DFT results

Q: What does DD-r2SCAN give for Ti on Mo's site in 2H-MoS2 in P63/mmc (net spin 0 μB at charge 0 and 1 μB at charge -1) (remark: from an extrapolated curve; such barriers missed their lab check, and real ones can be far lower)?
A: The classical capture barrier from the configuration-coordinate curves (hole capture at charge -1) is 1.52 eV.

Task: estimate the DFT-r2SCAN result for an O atom (bonded to 3 Ga; 2.75 Å from the defect) at an O vacancy holding two H (charge +2; as one H on metal and a hydroxyl; the missing O was bonded to 3 Ga; nearest metals Ga at 1.6 Å, Ga at 2.6 Å, Ga at 3.0 Å, Ga at 3.3 Å and Ga at 3.3 Å) in amorphous Ga-Zn-O with Ga:Zn = 5:1 (remark: such values missed their lab check; a learned potential made the glass).
Answer: quadrupole coupling C_Q of ¹⁷O 6.23 MHz and field-gradient asymmetry η 0.26